| compound | space group | system | theory | remark | near-Fermi-level density of states (DOS, window half-width ≈ 0.2 eV) [states/eV per atom] |
|---|---|---|---|---|---|
| WMoC | P2$_{1}$/c, no. 14 | (0 0 1) surface, film thickness 9.1 Å | DFT-LDA | - | 0.613 |
| ordered NiGe$_{0.5}$Si$_{0.5}$ | Pmn2$_{1}$, no. 31 | (0 1 0) surface, film thickness 10.5 Å | GGA-PBEsol | - | 0.429 |
| CrMo3C2N2 | P-6m2 | (11-20) surface, 5.6 Å film | r2SCAN meta-GGA | doubtful | 0.735 |
| TiH$_{2}$ | - | film, in (110) orientation,, roughly 8 Å in thickness, outermost Ti sites occupied by Lu | GGA-PBE | - | 0.441 |